Computed values

Compound, Space group, System, Theory, Result
tetragonal FeRu2V5(100) surface, "I4/mmm, #139", d_slab = 10.3 Å, HISS, theoretical band gap 0.00 eV
delafossite LaCuO2, R-3m, "W substituting for La, 1 in 8", r2SCAN meta-GGA, lattice constant a 3.787 Å; lattice constant c 16.79 Å; mean distance from the doped site to its 6 nearest neighbours 2.186 Å; change in volume per atom -3.994 %